Computed values

FeSbO<sub>4</sub> (iron(III) antimonate) (No. 65), ε_[010] = +2.4%, uniaxial | PBEsol | net magnetization 0.0 Bohr magnetons per atom